DFT results

Mn4AsCl5 (space group P2/m); r2SCAN+U+rVV10; cell volume per atom: 21.8 Å^3/atom